{"compound": "Zr2HgN", "space_group": "Cmcm", "system": "on the lattice of Zr2ZnN", "method": "PET-OMat-S (machine-learned potential)", "lowest optical phonon frequency at Γ (imaginary shown as negative) [cm⁻¹]": 29.53}
{"compound": "NaAg3ZrTe4", "space_group": "P-43m", "method": "DFT-HSE06", "E_form [eV/atom]": -0.7}
{"compound": "CuSnS3", "space_group": "R-3", "method": "rVV10", "volume per atom [Å³ per atom]": 22}
{"compound": "Ta5Pt", "space_group": "C2/m", "system": "+1.5% biaxial strain in the (100) plane", "method": "optB88-vdW", "volume per atom [Å³ per atom]": 18}